Compound	Symmetry	System	observed	Theory	Remark	Result
B₄P₂AsSb	P-4m2	-	-	PBEsol	-	mean electron effective mass 0.30 electron masses
Co₂Cu₂Al	I4/mmm	-	-	PBEsol	-	lowest optical phonon at the zone centre (negative if imaginary) 170.7 cm⁻¹
ordered Mg₀.₇₅Zn₀.₂₅S₀.₂₅Te₀.₇₅	R3m	on the lattice of Cd3ZnSTe3	-	r²SCAN	-	mean distance to the nearest neighbour 2.653 Å; mean distance from the Mg site to its 4 nearest neighbours 2.729 Å
Na₂SrPbCl₆	R3	+2.25% shear strain between [11-20] and [1-100]	-	WC	-	computed band gap 4.25 eV
BaLi₂AlS₄	I222	-	-	PBEsol	-	volume 21.6 Å³ per atom
hafnium lead carbide MAX phase	-	-1.5% biaxial strain in the (0001) plane	-	PET-MAD-S 1.6 (machine-learned potential)	without LO-TO splitting	highest zone-center phonon frequency 590 cm⁻¹
Rb₂SCl₆	Fm-3m	+1% uniaxial strain along [111]	-	r²SCAN	-	lowest optical phonon at the zone centre (negative if imaginary) 51.06 cm⁻¹; mean electronic relative permittivity 3.430; long-wavelength refractive index (mean over directions) 1.852; birefringence (extraordinary less ordinary index) -0.009
CdZn4Se4Te	R3m	at 1 GPa	-	CHGNet 0.3.0 (machine-learned potential)	-	lowest optical phonon at the zone centre (negative if imaginary) 18.68 cm⁻¹
Cd6MgTe7	R3m	-	-	HSE06	-	computed band gap 1.68 eV
Ga2BP3	P3m1	-2.25% biaxial strain in the (0001) plane	-	PBEsol	-	lowest optical phonon at the zone centre (negative if imaginary) 73.59 cm⁻¹; mean lattice thermal conductivity at 300 K 39.81 W/(m K); lattice thermal conductivity across the c axis at 300 K 40.57 W/(m K); lattice thermal conductivity along the c axis at 300 K 38.29 W/(m K); mean lattice thermal conductivity at 300 K with a single isotope of each element 42.01 W/(m K)
cubic trihafnium tetranitride	I-43d	+3% uniaxial strain along [110]	Hf3N4 (amorphous): static permittivity = 30 (film, grown by atomic layer deposition)	PBEsol	doubtful	static dielectric constant 39.7
Hf₃TaAl₂	P-3m1	-	-	HSEsol	-	density of states within about 0.4 eV of the Fermi level 0.625 states/eV per atom